According to RPBE, the (001) surface of Ti2NbAu2 (I4/mmm) (slab: large) has a hydrogen adsorption energy calculated with the RPBE functional of 0.31 eV, a chlorine adsorption energy calculated with the RPBE functional of -0.64 eV and a RPBE adsorption energy of H relative to that of Cl of 0.95 eV. At the r2SCAN level, PbPt3Ge2 (Cmcm, No. 63) shows a density of 13.76 g/cm3, a decomposition energy ΔE_d (compound minus competing phases) of 11 meV/atom, an energy of cohesion of 4.99 eV atom⁻¹ and a N(E_F) of 0.36 per eV per atom. According to r2SCAN, NiCo5TaHf (Immm, No. 71) has a largest atomic magnetic moment of 1.03 μB, a saturation magnetic polarisation J_s of 0.43 T, a magnitude of the spin polarisation P at the Fermi energy of 90 % and an energy gain of the FM state over the most stable alternative spin configuration of 33 meV per magnetic atom. According to PBEsol, the (130) surface of ErRh3Be2 (Imma) has a surface energy σ of 2.18 J/m². According to r2SCAN, Al2Li3O4 (P-3m1, No. 164) has a modulus of elasticity in shear of 48 GPa and an elastic modulus (E) of 126 GPa. At the r2SCAN level, SnB4O7 (P-1, No. 2) shows an area-weighted mean surface energy from the Wulff construction of 0.20 J/m², a proportion of the equilibrium particle surface occupied by the dominant facet type of 58 %, a flatness of the equilibrium crystal shape of 3.65, a particle elongation (Gibbs–Wulff construction) of 1.66, a sphericity Ψ of the equilibrium particle shape of 0.58 and a ΔE_f (5 nm particle) of -2.309 eV atom⁻¹. At the HSE06 level, Ga3Mg6Li2NaTe12 (I-42m, No. 121) shows a calculated electronic band gap of 2.71 eV. At the r²SCAN+D4 level, Al8Li3FrSb4Te8 (P1, No. 1) shows a net spin moment of 0.00 μB per atom. At the r2SCAN level, Cr4ZrN5 (I4/m) shows a B_0 of 244 GPa. At the r2SCAN level, Co3Si (Cmmm, No. 65) shows a B_0 of 218 GPa. At the r2SCAN level, Zr3K2N4Te (P4/nmm, No. 129) shows a cell volume per atom of 19.9 Å3/atom. According to r²SCAN+U+rVV10, Co2O3 (Cm, No. 8) has a modulus of elasticity in shear of 67 GPa and an elastic modulus (E) of 180 GPa.